Computed values

* Sc₂VFe₃ in P6₃/mmc: r2SCAN meta-GGA shear modulus 56 GPa, elastic modulus (E) 141 GPa
* FeIr₃ in Pm3̄m: r2SCAN meta-GGA maximum local magnetic moment 3.21 μ_B, saturation magnetization 0.00 T, spin polarization ratio at the Fermi energy (absolute value) 0.00 %, energy of the lowest non-ferromagnetic order relative to the ferromagnetic state -53 meV per magnetic atom